Calculated properties

Crystal, Space group, Method, Density [g/cm³], Crystal binding energy relative to isolated atoms [eV per atom]
Cs2CdPb4, C2, r²SCAN+rVV10, 6.06, 2.37